DFT results

When (cyclopentadienyl)tris(dimethylamido)hafnium adsorbed on a full inhibitor layer of 1,2,4-triazole (bound by triazole → C2H3N3*; 3.8 per nm²), less one molecule per cell, on bare Ru(0001) (1.57 nm² cell) is calculated with r2SCAN+rVV10, the closest H···Ru contact, H of the molecule to Ru of the surface is 2.94 Å, the height of the precursor Hf atom above the topmost heavy atom of the undisturbed layer is 2.9 Å and the total Bader charge of the adsorbed molecule is -0.03 e. When H2 adsorbed on amorphous SiO2 with 4.1 OH per nm², carrying the product of O-H* + RuCp2 → O-Ru(C5H5)* + CpH (simulation cell cross-section 1.45 nm²) is calculated with r2SCAN+rVV10 (remark: one patch of a glass that a learned potential made; the precursor's own reaction is doubtful; the slab has a lower form), the closest H···Ru contact, H of the molecule to Ru of the surface is 1.76 Å, the relative lengthening of the adsorbate's most stretched H-H bond on adsorption is 13 % and the total Bader charge of the adsorbed molecule is -0.02 e.